Compound	Symmetry	Functional	E_form [eV/atom]
Cs2PdAu	P-3m1	r2SCAN+rVV10	-0.15
Mg6Ga2Ge	P-62m	r2SCAN	-0.17